reaction Ni(CH2CHCH2)(Cp)* → Ni(CH2CHCH2)* + (Cp)* on Al-terminated Ni2Al3(10-11); rev-vdW-DF2 (remark: DFT didn't follow the whole path); Ni-C distance in the transition state (breaking bond): 2.20 Å; magnitude of the transition state's imaginary frequency (rigid slab): 72 cm-1; net Bader charge on the adsorbate in the transition state: -1.60 e; zero-point correction to the forward barrier: -0.09 eV
the reaction Rh(C2H4)2(acac)* → Rh(CH3C(O)CHC(CH2)O)(C2H4)2* + H* on Rh(211) precovered with 7.3 CO per nm², 1.78 nm² cell, acac: acetylacetonate; harmonic transition-state theory on RPBE//rev-vdW-DF2 (remark: may be too fast, as any rise to the separated fragments isn't counted; the reactant is unbound in this method, so this means little); log10 of the forward rate constant in s⁻¹ (200 °C): -9.1; log10 of the forward rate constant in s⁻¹ (300 °C): -5.4; log10 of the forward rate constant in s⁻¹ (400 °C): -2.9
CoSi2 (cobalt disilicide) in No. 225, cleavage through a sheet of Ge on Si sites in the (111) plane, fluorite (C1) structure, 2.05 Ge atoms/nm², i.e. 1 per 4 primitive cells of the cleavage plane, no net charge in the cell, fracture between atomic planes separated by 1.53 Å, both surfaces terminated by Si; RPBE on rescaled r2SCAN geometries (remark: not checked against measurements); change in the relaxed work of separation per Ge atom (its segregation energy from the crystal to the new surface, negative if it embrittles): -0.73 eV; relative change in the relaxed work of separation (from the pure crystal's): -8.8 %; relaxed work of separation (both faces together): 2.39 J/m²
amorphous In-Ga-Zn-O (In:Ga:Zn = 2:1:2), O atom (bonded to 1 In and 3 Zn; 3.36 Å from the defect) at interstitial H (charge -1; as a hydroxyl; nearest metals Zn at 2.4 Å, Zn at 2.5 Å, In at 2.7 Å, In at 2.9 Å and In at 3.0 Å); r2SCAN meta-GGA (remark: not checked against measurements; a learned potential made the glass; it may ionize in a larger cell; metals trap two of the electrons, and in HSE06 such forms are almost never as stable as charge +1; includes a lasting rearrangement of the glass; without the cell's charged background, about 0.2 eV higher per unit of positive charge; with the core hole its sign may differ); initial-state O 1s binding-energy shift (relative to its element's mean in the defect-free film): 0.15 eV; initial-state O 1s binding-energy shift (relative to the same atom without the defect): -0.02 eV
reaction MoHCp2* → MoH(Cp)* + (Cp)* on Mo(111); r2SCAN+rVV10//rev-vdW-DF2 (remark: the same calculation in rev-vdW-DF2 missed its lab check; an adsorbate's ring lies on the surface, and has nearly left its metal); activation barrier from the adsorbed reactant: 0.35 eV
SiHCl3* → SiCl3* + H* on Si-terminated C54-TiSi2(111) with 17.6 Ti/nm² preadsorbed, lateral cell area: 1.36 nm²; RPBE//rev-vdW-DF2 (remark: the program warned about an electronic state; no saddle, as the path falls straight to the products; a reactant or product has no intact minimum; further bonds break past the saddle); energy of the proposed path's top relative to the gas-phase reactant: 0.21 eV
commensurately strained Al0.25Ga0.75N on (0001) GaN, Al atom (bonded to 3 N at 1.81 Å; 2.4 Å from the defect's centre; 3.4 Å into the Al0.25Ga0.75N from the interface at the N face (000-1) of GaN) at an N vacancy (charge +3; 4.1 Å into the Al0.25Ga0.75N from the interface at the N face (000-1) of GaN) in a stack; PBEsol ΔSCF on HSE06 geometries (remark: atoms' shifts narrowly missed their lab check; one small model of the interface; the alloy is an ordered stand-in; a final state kept from drawing electrons into an empty level; the frozen core made Al's shifts 12% off in test molecules); core-level Al 2p binding-energy shift (relative to the mean line inside the Al0.25Ga0.75N without the defect): 1.57 eV; initial-state part of the Al 2p shift (relative to the mean line inside the Al0.25Ga0.75N without the defect): 1.67 eV; final-state (screening) part of the Al 2p shift (relative to the mean line inside the Al0.25Ga0.75N without the defect): -0.10 eV
O vacancy in the interfacial region between HfO2 and the Ga-terminated GaAs(001) substrate, 1.1 Å into the amorphous HfO2 from interface 2, the lower cation-terminated (001) face of GaAs against HfO2, at a site bonded to 1 Ga + 2 Hf; HISS (remark: one site in one model; one charge is only metastable; includes a wider rearrangement of the stack; the defect moves or rebonds away from this site; not converged with the cell's size; a lower structure may be missing; the same calculation in HSE06 missed its lab check); transition level above valence band of GaAs (+2/+1): 3.96 eV; transition level above valence band of GaAs (+2/0): 2.21 eV
β-gallium(III) oxide in No. 12, Zn_Ga–Fe_Ga center, charge +2, spin 3, on the Ga site with 4 O at a mean 1.84 Å and the Ga site with 6 O at a mean 2.00 Å, about C1 symmetry, nucleus: O with 2 Ga at 1.82 to 1.96 Å and 1 Fe at 1.98 Å, 1.98 Å from the atom with the most spin; r2SCAN on HSE06 geometries (remark: the ground state is unsure; in a test radical the isotropic part was over 25% off the all-electron value); isotropic ¹⁷O hyperfine coupling a: -15.8 MHz; axial ¹⁷O hyperfine coupling b (A∥ = a + 2b): -2.35 MHz
breaking of the Si-O bond in a cluster model of SiO2, Si(OH)F2-OSiH3, on reaction with H3PO4 in the aqueous phase, associative pathway, 6 additional explicit waters, etchant concentration 1 mol/L; r2SCAN-D4/SMD//B3LYP-D4 (remark: this method missed its lab check); Gibbs energy barrier at 25 °C (largest rise from the reactants or any minimum reached first): 48.5 kJ/mol; log10 of the Eyring rate per bond in s⁻¹ (25 °C, 1 mol/L of etchant): 4.3
substitutional Cu on the Al site at the Σ5(210)[001] symmetric tilt grain boundary of CsCl-type RuAl, boundary loaded with 0.84 solute atoms per nm²; PBEsol + Landauer transport (remark: the same calculation in r2SCAN missed its lab check on pure metals' clean boundaries; may not be converged); specific resistance added to the clean boundary's: -0.060 fΩ m²; specific resistance: 1.64 fΩ m²; mean electron reflection probability: 68.7 %; Landauer conductance per area: 0.4185 ×10¹⁵ S/m²
amorphous InGaZnO4 generated with a cooling rate of 3 K/ps, O atom (bonded to 1 In, 2 Ga and 1 Zn at 1.92 to 2.28 Å), defect-free, melt-quenched sample 6; HSE06 on r2SCAN geometries (remark: such values missed their lab check; a learned potential made the glass); quadrupole coupling C_Q of ¹⁷O: 2.74 MHz
Si–O bond cleavage in Si(OH)3-OH by F⁻ in aqueous solution, associative pathway, 6 additional explicit waters, etchant concentration 1 mol/L; LC-ωPBE-D3(BJ)/SMD//B3LYP-D4 (remark: this method missed its lab check; the change with temperature is unreliable); log10 of the Eyring rate per bond in s⁻¹ (80 °C, 1 mol/L of etchant): 1.0
reaction SiH2Cl2* → SiH2Cl* + Cl* on Si-terminated MnP-type RhSi(011) (axes b < a < c) precovered with 4.4 CH2CHCH2 per nm², lateral cell area: 1.58 nm²; harmonic transition-state theory on RPBE//rev-vdW-DF2 (remark: the barrier may be too high, as the path starts above the reactants' lowest state; the layer rearranges into a higher form than its reference, and a lower one may exist); log10 of the reaction probability per collision from the gas (300 °C, if the layer doesn't block it): -39.0
(Si2O)≡Si• + S near the interface of HfO2/SiO2 on Si(001), d = 0.6 Å into Si, interface 1: upper Si(001)/SiO2; r2SCAN meta-GGA (remark: one site in one model; the site was built around H, so may be tight; a lower structure may be missing; not checked against measurements); passivation reaction energy (negative if exothermic) exchanging atoms with orthorhombic S8 (Fermi level at mid-gap of Si): -0.94 eV; passivation reaction energy (negative if exothermic) from H2S, releasing H2 (Fermi level at mid-gap of Si): -0.65 eV
bare TiN(100), one impact of a neutral 25 eV Ar atom, incident along the normal, on a line that passes 0.63 Å from N at the top and 1.49 Å from Ti 0.2 Å below the top, slab at 0 K, at the moment of the greatest force on the projectile; PBEsol on r2SCAN geometries (remark: not checked against measurements; one trajectory, not a mean); potential energy (relative to the slab at rest and the projectile far away): 13.81 eV